Calculated properties

IrSi (Pnma, no. 62), I bound to the Ir vacancy, I coordination: 6 Si + 4 Ir
functional: DFT-r2SCAN
Bader charge on I: -0.25 e
QTAIM atomic basin volume of I: 21.8 Å³

TiC (Fm-3m, no. 225), interstitial I atom (I<sub>i</sub>), lowest-energy site, I kicks out C and occupies its site, I coordinated by 6 Ti and 13 C, host C displaced off-lattice
functional: DFT-r2SCAN
Bader charge on I: -0.51 e
QTAIM atomic basin volume of I: 19.8 Å³